Computed values

* trigonal CaMg2P2O8 (No. 147): PBEsol bulk modulus K 87 GPa
* tetragonal Hf2TiVMo8 (No. 115): PET-OMat-S (machine-learned potential) bulk modulus K 199 GPa
* Pd3Tl2Se2 (R-3m): PET-OMAD-S (machine-learned potential) bulk modulus K 62 GPa
* monoclinic SrSn5Te6 (No. 12): SevenNet-0 (machine-learned potential) bulk modulus K 37 GPa
* orthorhombic Ag6Au2Al (No. 71): PBEsol bulk modulus K 131 GPa
* hexagonal CsRbLa2O4 (No. 187): PBEsol bulk modulus K 71 GPa
* orthorhombic HfSnS4 (No. 74): PET-MAD-S 1.6+D3(BJ) (machine-learned potential) bulk modulus K 46 GPa
* orthorhombic CdHg3S2Te2 (No. 38): r²SCAN bulk modulus K 48 GPa
* tetragonal MgLaCu2Al (No. 119): PET-OMat-S (machine-learned potential) bulk modulus K 67 GPa
* orthorhombic CaPdO3 (No. 63): r²SCAN bulk modulus K 162 GPa
* monoclinic Na2LaSbTe3S (No. 6): PET-OMAD-S (machine-learned potential) bulk modulus K 26 GPa
* tetragonal CuCd2AlSe4 (No. 82): r²SCAN bulk modulus K 61 GPa
* orthorhombic ZnGaNO (No. 26): SevenNet-l3i5 (machine-learned potential) bulk modulus K 148 GPa
* MgZnGa (P-6m2): PET-OMat-S (machine-learned potential) bulk modulus K 58 GPa
* tetragonal Pt5Zn (No. 123): PBEsol bulk modulus K 257 GPa
* rhombohedral Co2TiSnO6 (No. 146): rigid-ion Morse (force field) bulk modulus K 148 GPa
* monoclinic Ru3Co5Ni2 (No. 8): MACE-MPA-0 (machine-learned potential) bulk modulus K 224 GPa
* monoclinic Y3Sc2SiTe5 (No. 12): MACE-MPA-0 (machine-learned potential) bulk modulus K 48 GPa
* tetragonal K2TeBr4 (No. 139): PET-MAD-S 1.6 (machine-learned potential) bulk modulus K 12 GPa
* monoclinic MgCu2SiS2TeSe (No. 8): HSE06 bulk modulus K 56 GPa
* trigonal Zr3VIn2C2 (No. 156): MACE-MPA-0 (machine-learned potential) bulk modulus K 130 GPa
* orthorhombic Ti4TaNbP2 (No. 38): HSE06 bulk modulus K 187 GPa
* Sc3PdGe3 (C2/m): MACE-MPA-0 (machine-learned potential) bulk modulus K 94 GPa
* hexagonal La3MnGaS7 (No. 173): PBEsol (remark: not the ground state) bulk modulus K 62 GPa
* Be2SnSiSb3As (P1): PBEsol bulk modulus K 60 GPa
* monoclinic Ca4Ir2Rh2AlGa (No. 5): r²SCAN bulk modulus K 92 GPa
* Fe5Pt4Pd (P2/m): r²SCAN bulk modulus K 208 GPa
* orthorhombic V15W (No. 65): PET-MAD-S 1.6 (machine-learned potential) bulk modulus K 131 GPa
* TaTe2Br2 (C2/m): PBEsol bulk modulus K 31 GPa
* tetragonal Rb2RuCl5Br (No. 107): SevenNet-0 (machine-learned potential) bulk modulus K 10 GPa
* tetragonal NbAu4 (No. 87): PBEsol bulk modulus K 190 GPa
* tetragonal Li2TlI3 (No. 115): HSE06 bulk modulus K 16 GPa